DFT results

At the optB88-vdW//r2SCAN+rVV10 level, tricarbonyl(cycloheptatriene)molybdenum adsorbed on a full inhibitor layer of bis(dimethylamino)dimethylsilane (bound by SiMe2(NMe2)2 → SiC6H17N2* + ½ H2; 2.0 per nm²) on pristine Mo(110) (supercell area of 1.54 nm²) (remark: not checked against measurements; it binds more strongly between the inhibitors) shows an adsorption energy of the intact molecule, negative when bound of -0.84 eV.
At the r2SCAN+rVV10 level, the etch step *Hf + *NH2 + HI(g) → *Hf-I + NH3(g) (HI turning NH2 into NH3) on aminated monoclinic HfO2(001), with 3.8 bridging NH2 and 3.8 bridging OH per nm² (1.06 nm² cell) (remark: not checked against measurements; no saddle was found; the surface is metastable, as it has a lower form) shows an activation energy from the initial state of 0.00 eV.
According to DFT-r2SCAN, hydrogen interstitial in melt-quenched amorphous InGaZnO4 (270 K/ps) (sample #1, 168 atoms) (remark: a learned potential made the glass; the activation energy is too high, to judge by measurements) has a percolation barrier for migration, referenced to the deepest site, charge +1 of 1.42 eV.
At the RPBE//rev-vdW-DF2 level, the (10-10) surface of WAl5 [P6322] (outer planes as cut: Al3W/Al4/Al3W/Al2 at depths of 0.0/1.4/2.9/4.2 Å) (remark: not checked against measurements) shows an E_surf of 1.90 J m⁻².
At the transition-state theory on r2SCAN+rVV10 level, MoCl5 adsorbed on a full inhibitor layer of N,N-dimethylaniline (bound by PhNMe2 → C8H10N* + ½ H2; 2.0 per nm²), less one molecule per cell, on bare W(110) (1.48 nm² cell, gas at 10 Pa) (remark: not checked against measurements; with estimated vibrations) shows a log10 of the equilibrium fractional coverage of the molecular (non-dissociated) precursor state at 400 °C, ignoring its reactions of 0.0.
At the r2SCAN+rVV10//rev-vdW-DF2 level, the NHNH adsorbate on Ni(111) (remark: the same calculation in rev-vdW-DF2 missed its lab check on binding energies) shows a harmonic Gibbs free energy of adsorption at 10 Pa and 200 °C of -0.97 eV, a harmonic Gibbs free energy of adsorption at 10 Pa and 300 °C of -0.71 eV and a harmonic Gibbs free energy of adsorption at 10 Pa and 400 °C of -0.45 eV.
At the LDA on r2SCAN geometries level, the extrinsic stacking fault on (111) in GaAs [F-43m] (remark: not checked against measurements) shows a planar fault energy of 48.5 mJ/m².
At the DD-r2SCAN level, Mn on La's site in hexagonal La2O3 [P-3m1] (net spin 4 μB at charge 0 and 5 μB at charge -1) (remark: the carrier changes its orbital on the way; one vibration describes it poorly; such barriers missed their lab check, and real ones can be far lower) shows a height of the crossing point above the initial-state minimum in the configuration coordinate diagram, electron capture at q = 0 of 0.22 eV and a nonradiative electron capture barrier in the Marcus approximation, charge state 0 before capture of 0.16 eV.
At the HSE06 ΔSCF on r2SCAN+rVV10 geometries level, an O atom (in CH3O2; bonded to H and C) of reacted HCOOH (turned into CH3O2 (with H from the slab, on Si)) on silicon (100) surface in the 2×1 reconstruction with one hydrogen atom bonded to each dimer atom (at a coverage of 0.85/nm²) (remark: not checked against measurements; other products may be lower) shows a ΔEB(O 1s) referenced to gas-phase HCOOH (O bonded to H and C) of -3.16 eV.
At the PBEsol on rescaled r2SCAN geometries (VASP) level, P substituting for Ge at the (111) coherent twin boundary in Ge [Fd-3m] (q = +1) (remark: not checked against measurements) shows a segregation energy at the site closest to the fault plane (negative = bound) of -0.024 eV and an E_seg at the most stable site near the fault, negative for binding of -0.025 eV.
According to TASK on r2SCAN+rVV10 geometries, Ta-doped 2H-WSe2 (P63/mmc, 12.5% of W sites substituted, 2.0×10²¹ cm⁻³) (bulk layered host at its undoped r2SCAN+rVV10 lattice constants, regularly spaced neutral dopants, without spin-orbit effects) (remark: the same calculation in HSE06 missed its lab check; the sampled k-points may miss some valleys) has a m*_opt (holes) of 0.870 mₑ and a bare plasma frequency ωp of 1.79 eV.
According to PBE0-D3(BJ), gaseous TaO(NH2)3 (remark: a structure keeps a stray imaginary mode) has a dipole moment μ of 3.93 D, a HOMO energy, E_HOMO of -6.94 eV, a calculated ΔE_HOMO-LUMO of 6.31 eV, a ZPE of 204.8 kJ/mol, a S° at T = 298 K of 373 J/(mol K) and a harmonic wavenumber of the most intense infrared absorption of 437 cm-1.
According to r2SCAN + Landauer transport, the Si-decorated Σ9 [1-10] (221) symmetrical tilt GB in CsCl-type NiAl (Si on Al sites) (areal solute density 1.35 atoms/nm²) (remark: this method missed its lab check on pure metals' clean boundaries; a lower structure may exist; may not be converged) has an increase in resistance-area product over the clean boundary of -0.050 fΩ m², an areal resistance of 1.06 fΩ m², a mean electron reflectance of 52.9 % and an area-normalised Landauer conductance, G/A of 0.4991 ×10¹⁵ S/m².
At the CCSD(T)//ωB97X-D3(BJ) level, the gas-phase ion-pair formation e⁻ + CuCl(CNMe) → Cu(CNMe)⁺ + Cl⁻ + e⁻ (CNMe: methyl isocyanide) (remark: not checked against measurements) shows a minimum energy thermochemically required for the reaction at 0 K of 7.21 eV.
According to binary-encounter-Bethe (BEB) theory on Hartree-Fock orbitals with an ωB97M-V threshold, gaseous AlH2(OiPr) (name: dihydrido(isopropoxo)aluminium) (remark: not checked against measurements) has a total electron ionization (EI) cross-section maximum of 12.9 Å² and an electron impact energy at maximum σ_ion of 74 eV.
At the ωB97M-V//ωB97X-D3(BJ) level, the gas-phase dissociation Pd(allyl)(NH2)⁻ → Pd(NH2) + allyl⁻ (remark: not checked against measurements; unsure, as CCSD(T) disagrees) shows a 0 K dissociation energy of 2.76 eV.
According to transition-state theory on rev-vdW-DF2//r2SCAN+rVV10, the reaction N-H* + HfCl4 → N-HfCl3* + HCl at a full inhibitor layer of 1,2-ethanedithiol (bound by ethanedithiol + NH2* → C2H5S2* + NH3; 3.4 per nm²) on a-Si3N4 surface bearing 4.3 NH2 groups and 4.3 NH groups per nm² (A = 1.16 nm², P = 10 Pa) (remark: not checked against measurements; from a constrained structure, not a true saddle; its edge-sharing tetrahedra may be unusually reactive; one patch of a glass that a learned potential made; the reference layer relaxed to a lower form; the slab has a lower form; with estimated vibrations) has a log k (base 10, k in s⁻¹) for the surface reaction from the adsorbed state at 250 °C of -6.1.
At the scalar-relativistic MP2 level, a single gas-phase pair of neutral Rh and Sb atoms (lowest state found, E(AB) − E(A) − E(B)) (remark: not checked against measurements; far from CCSD(T), as second order isn't enough) shows an interatomic potential at 1.6 Å of 13.65 eV, an interatomic potential at 1.8 Å of 1.896 eV, an interatomic potential at 2 Å of -2.692 eV and an interatomic potential at 2.2 Å of -4.164 eV.
At the BEEF-vdW on rescaled rev-vdW-DF2 geometries level, B in place of one Co atom in the top plane of the ferromagnetic Co(0001) surface (remark: the same calculation in rev-vdW-DF2 missed its lab check on pure metals) shows an incorporation energy of B in place of Co (B supplied by gaseous BH3 minus 3/2 H2, removed atom added to the ferromagnetic Co crystal) of -0.36 eV and a segregation energy relative to the equivalent site 4.0 Å below the surface (negative if this site is favored) of -0.56 eV.
According to r2SCAN+rVV10, one Ca atom on free-standing pristine monolayer 1T-HfSe2 (at the transition state for passing through) (remark: the spin state depends on the k-mesh) has a Hirshfeld-partitioned spin magnetization on Ca of 0.07 μB and a net spin magnetization of 2 μB.
At the r2SCAN+rVV10//rev-vdW-DF2 level, the reaction Ru(CH3)Cl3* + H* → RuCl3* + CH4* on Al-terminated RuAl(100) (remark: this method puts whole depositions too far uphill; a bond is so stretched that an adsorbate may be little more than its pieces) shows a surface reaction energy ΔE, each adsorbate in its own cell of 0.25 eV.
According to DFT-HSE06, Ta5Ni4P4 [I4/m] (r2SCAN structure) has a ρ₀λ product along a (constant mean free path approximation) of 29.3 ×10⁻¹⁶ Ω m², a (ρ₀λ)_c, constant mean free path of 20.2 ×10⁻¹⁶ Ω m² and a product of bulk resistivity and electron mean free path ρ0λ (constant λ, conductivity averaged over directions) of 25.5 ×10⁻¹⁶ Ω m².
At the ωB97M-V//ωB97X-D3(BJ) level, cleavage of free SiHI2⁺ into SiHI and I with the charge retained on the I fragment (remark: not checked against measurements) shows a 0 K dissociation energy of 4.71 eV.
According to rev-vdW-DF2, the step in which adsorbed IrCl(CO)3 and adsorbed H react to give adsorbed Ir(CO)3 and adsorbed HCl on Al/Ir-terminated IrAl(110) (remark: this method puts whole depositions too far uphill) has a surface reaction energy ΔE, each adsorbate in its own cell of 0.79 eV.
According to HSE06 ΔSCF on r2SCAN+rVV10 geometries, a Si atom (bonded to O and 3 C) of intact adsorbed SiMe3(OEt) on dehydrated amorphous SiO2 with strained, exposed Si sites and 1.4 free OH/nm² (at a coverage of 0.69/nm²) (remark: not checked against measurements; one small patch, and a learned potential made the glass; the surface is metastable, as it has a lower form) has a core-level Si 2p3/2 binding-energy shift (relative to Si bonded to O and 3 C in gaseous SiMe3(OEt)) of 1.31 eV.
According to DFT-HSE06, a Ga_N center in wurtzite GaN (charge +1, spin 3/2, about C3v symmetry, nucleus: N with 4 Ga at 1.92 to 1.95 Å, 3.23 Å from the atom with the most spin, mean of 3 alike) has an atomic p spin population ρp (PAW sphere) of 0.052 electrons.
According to DFT-r2SCAN, an O atom (bonded to 4 In at 2.13 to 2.38 Å) in amorphous ternary oxide containing indium and zinc in a mole ratio of 2 to 1 (defect-free, melt-quenched sample 2) (remark: such values missed their lab check; a learned potential made the glass) has a ¹⁷O C_Q of 1.81 MHz and an asymmetry parameter η of the electric field gradient tensor of 0.78.
At the DFT-r2SCAN level, Si substituting for Ni at the metastable form of the coincidence interface of Si-terminated NiSi2(111) with O-terminated α-quartz SiO2(0001) (1 antisite/0.88 nm², 7:4 surface-cell match, twist angle 19.1°, strain in SiO2 of 2.4% and 2.4%) (remark: not checked against measurements; an idealized interface, with no sites tried inside the SiO2; the partner has distorted; the clean interface may be only metastable; the fracture surfaces are metastable; the conductor would break within itself first; the bare oxygen-rich face may have a lower form) shows a ΔE_seg^s, bulk NiSi2 substitutional site → NiSi2 fracture surface, antisite atom (negative if segregation is favored) of -3.84 eV.
At the r2SCAN molecular dynamics level, one impact of a neutral 14.3 eV Xe atom on pristine Pt(111) (angle to normal: 45°, impact parameters: 1.40 Å and 1.12 Å (two top-layer Pt atoms), slab temperature: 0 K, depth origin: topmost host atom, positive downward) (remark: one trajectory, not a mean) shows a projectile depth after 89.9 fs of -1.62 Å, a projectile depth after 93.6 fs of -1.57 Å, a projectile depth after 130.5 fs of -1.72 Å, a projectile depth after 171.8 fs of -2.55 Å, a projectile depth after 232.2 fs of -3.90 Å and a projectile depth after 272.6 fs of -4.80 Å.
At the r2SCAN+rVV10 level, one copper atom on an unsupported, defect-free monolayer of 1T-HfS2 (at its adsorption site) (remark: the spin state depends on the k-mesh) shows a Hirshfeld-partitioned spin magnetization on Cu of 0.02 μB and a net spin magnetization of 1 μB.
According to DFT-r2SCAN, an O atom (bonded to 1 In and 2 Ga; 3.69 Å from the defect) at interstitial H (charge -1; as a hydroxyl; nearest metals Ga at 2.4 Å, Ga at 2.5 Å, Ga at 2.9 Å, In at 3.1 Å and Ga at 3.3 Å) in amorphous indium gallium zinc oxide with an atomic ratio of In:Ga:Zn = 1:4:1 (remark: not checked against measurements; a learned potential made the glass; metals trap two of the electrons, and in HSE06 such forms are almost never as stable as charge +1; without the cell's charged background, about 0.2 eV higher per unit of positive charge; with the core hole its sign may differ) has an O 1s binding energy shift without final-state effects, relative to the O average in the defect-free film of 0.26 eV and a defect-induced initial-state shift in the O 1s binding energy of the same atom of -0.01 eV.
At the HSE06 on r2SCAN geometries level, an O atom (bonded to 3 Ga at 1.85 to 1.99 Å) (the lower in coupling of 2 such) in amorphous ternary oxide containing gallium and zinc in a mole ratio of 5 to 1 (defect-free, melt-quenched sample 1) (remark: such values missed their lab check; a learned potential made the glass) shows a ¹⁷O C_Q of 5.74 MHz.